Computed values

ZnEt2 adsorbed on aminated monoclinic HfO2(001), with 3.8 bridging NH2 and 3.8 bridging OH per nm², coverage 0.95 per nm², intact by r2SCAN+rVV10 (remark: the surface is metastable, as it has a lower form) → deformation energy of the surface 0.08 eV, deformation energy of the adsorbate 0.18 eV, interaction energy of the deformed adsorbate and surface -1.39 eV, nonlocal dispersion term of the adsorption energy -0.53 eV
atomic O adsorbed on dried amorphous SiO2, with strained, exposed Si and 1.4 free OH per nm², coverage of 0.69 nm⁻² by r2SCAN+rVV10 (remark: one small patch, and a learned potential made the glass; the surface is metastable, as it has a lower form; a bond of the surface opens) → deformation energy of the surface 2.68 eV, interaction energy of the deformed adsorbate and surface -5.17 eV, nonlocal dispersion term of the adsorption energy -0.06 eV, zero-point energy change on adsorption 0.10 eV, highest harmonic wavenumber of the adsorbate 941 cm-1